Computed values

amorphous SiO2 surface with 4.1 OH nm⁻², etch step (*O)3Si(OH) + HCl(g) → (*O)3SiCl + H2O(g) (HCl replacing OH), Si site with initial Si–O bond lengths of 1.60, 1.63, 1.64 and 1.64 Å, cell area 1.45 nm²
functional: r2SCAN+rVV10
remark: one patch of a glass that a learned potential made; one site of one small amorphous model; the surface is metastable, as it has a lower form
Si-Cl distance of the newly formed bond in the product: 2.03 angstrom

amorphous InGaZnO4 (cooled at 270 K/ps), O atom (bonded to 1 In, 1 Ga and 1 Zn; 2.61 Å from the defect) at interstitial H (charge -1; as H on metal; nearest metals Ga at 1.7 Å, Zn at 1.8 Å, Zn at 2.6 Å, In at 3.0 Å and Ga at 3.1 Å)
functional: DFT-r2SCAN
remark: such values missed their lab check; a learned potential made the glass; usually not the lowest form at this charge
¹⁷O quadrupolar coupling constant C_Q: 5.24 MHz
quadrupole asymmetry parameter η: 0.11

diamond cubic Si [Fd-3m], N migration by the vacancy mechanism, path: the lowest for long-range travel, on Si's site, paired with a vacancy of Si, charge -1
functional: DFT-r2SCAN
remark: this method missed its lab check
ΔV_m (> 0 if the migration barrier rises under compression): 8.3 Å3
minimum ∂E_m/∂ε_biax over orientations, (001) plane, tensile strain positive: -106 meV/%
biaxial strain sensitivity of the activation energy for migration, (001) plane, tension positive, signed maximum over orientations: -32 meV/%
smallest signed change in migration barrier per unit tensile strain over all orientations, uniaxial stress along [110]: -177 meV/%
max. dE_m/dε over orientations (uniaxial stress ∥ [110], tensile ε > 0): 147 meV/%

Al2 cluster adsorbed on the clean (-111) surface of monoclinic HfO2, lowest-lying isomer found, unreacted with the support
functional: DFT-PBEsol
remark: the same calculation in r2SCAN+rVV10 missed its lab check; rests on an intact structure that is metastable against reacting with the surface
cluster binding energy per atom vs. separated adatoms on the surface (positive = bound): 0.17 eV
energy cost of splitting off one atom as an isolated adatom: 0.35 eV